{"formula": "NbS₂Cl₂", "sg": "C2/m, no. 12", "xc": "HSE06+D3(BJ)", "formation energy [eV/atom]": -1.25}